First-principles data

compound & symmetry & method & result \\
\hline
tetragonal strontium aluminum tantalate & P4/mmm & r2SCAN meta-GGA & E_f -3.3 eV per atom \\
monoclinic La₆RhSe₅ & C2/m & r²SCAN+rVV10 & mean atoms-in-molecules (AIM) charge on La 1.55 e; mean atoms-in-molecules (AIM) charge on Rh -1.97 e; mean atoms-in-molecules (AIM) charge on Se -1.46 e \\
monoclinic SrCdP₄O₁₂ & P2₁/c & r2SCAN meta-GGA & second-order elastic constant C44 29.7 GPa; second-order elastic constant C55 25.1 GPa; second-order elastic constant C66 33.4 GPa; second-order elastic constant C15 -2.7 GPa; second-order elastic constant C25 5.2 GPa; second-order elastic constant C35 0.8 GPa \\
tetragonal CuPtTaO₆ & P4₂nm & r2SCAN meta-GGA & E_f -1.5 eV per atom \\
tetragonal VCr₂Si & P4₂/mmc & r2SCAN meta-GGA & density of electronic states at εF 0.61 per eV per atom \\
monoclinic Ca₆AgIn₅ & P2/m & r2SCAN meta-GGA & second-order elastic constant C46 0.1 GPa \\
triclinic KTc₂Cl₁₁ & P1̄ & r²SCAN+rVV10 & spontaneous magnetization 0.14 T; spin polarization at EF 100 % \\
tetragonal MgPt₆Sn & P4/mmm & r2SCAN meta-GGA & N_5d(EF) of Pt in states/(eV·Pt atom) 0.85; N_5s(EF) of Sn in states/(eV·Sn atom) 0.073; N_5p(EF) of Sn in states/(eV·Sn atom) 0.19 \\
orthorhombic CuRhSnS₄ & Imma & r²SCAN with spin–orbit coupling & spin splitting of the valence band 0.00 meV; coefficient α of the SOC-induced valence-band spin splitting 0.00 eV Å; conduction-band spin splitting 0.00 meV; CB spin-splitting coefficient α 0.00 eV Å \\
Ba3CaMo2O9 & C2 & r²SCAN+U shifted to the HSE06 gap & calculated energy difference ΔE (absorption onset minus band gap) 0.54 eV; energy at which direct absorption first reaches 10 per micrometre 1.98 eV; direct contribution to the absorption coefficient at 589 nm 27 per μm; ideal solar conversion efficiency of a 0.5 micron thick PV cell without phonon-assisted absorption 15.0 % \\
orthorhombic Sc₄SiCSb & Cmcm & r2SCAN meta-GGA & spectral position of the reflectivity minimum 470 nm; R at the reflectance dip 39 % \\
orthorhombic TcOF₂ & Pnna & r2SCAN meta-GGA & n-type DOS effective mass 8.1 mₑ; effective density of states at the conduction band edge at 300 K 5.7e+20 per cm³; energy offset of the next same-spin conduction band 0.12 eV; hole effective mass 2.3 mₑ; DOS effective mass m*_DOS (holes) 6.5 mₑ; effective density of states in the valence band at 300 K 4.1e+20 per cm³ \\